Computed values

crystal & symmetry & case & theory & shortest interatomic distance from Li in the bulk crystal (charge state +1) [Å] & Löwdin atomic charge on Li in the bulk (q = +1) [e] \\
\hline
gallium monoarsenide (GaAs) & F-43m, #216 & interstitial Li at the As core of the 30° Shockley partial, Burgers vector 1/6⟨112⟩, line along ⟨110⟩, glide plane (111), core structure: glide set, with its core atoms paired along the line, one defect per 16.0 Å of line & r2SCAN & 2.50 & 0.76 \\